Calculated properties

Q: What does DFT-LDA give for CaMg2Sb2 (P-3m1) (+2% biaxial strain in the (0001) plane)?
A: The calculated energy gap is 0.44 eV.

Task: estimate the HSE result for CaHgCl2 (R-3m) (+3.38% shear deformation between [0001] and [11-20]).
Answer: calculated energy gap 3.60 eV

Task: estimate the HISS+SOC result for Cd2TiO4 (C2/m).
Answer: calculated energy gap 4.34 eV

Q: What does HSE give for Cs5AgCl4 (I4/mmm) (+1.6% uniaxial strain along [001], other dimensions held)?
A: The calculated energy gap is 1.89 eV.

Task: estimate the GGA-PBEsol result for KLiCu2Br4 (I222) (+1% uniaxial strain along [010], other dimensions held).
Answer: calculated energy gap 1.99 eV

Task: estimate the HSE result for LaY2Rh3C6 (C2).
Answer: calculated energy gap 0.00 eV

Task: estimate the ωB97X result for InNbO4 (P2/c).
Answer: calculated energy gap 9.89 eV

Task: estimate the HSE result for Ba3In4O9 (R3).
Answer: calculated energy gap 3.12 eV